{"compound": "amorphous HfO2 between TiN(001) electrodes with 5.2 more O per nm²", "system": "Ti atom (bonded to 1 F at 1.92 Å and 5 N at 2.08 to 2.17 Å; bonded to the added F; in the electrode's outer plane) at F on O's site (1.9 Å into the amorphous HfO2 from the electrode's outer plane) in a stack", "method": "LAK ΔSCF on r2SCAN geometries", "remark": "atoms' shifts narrowly missed their lab check; one small model of the interface; the stack has a lower, rebuilt form", "EB(Ti 2p, with defect) − EB(Ti 2p, same atom without defect) [eV]": 0.06}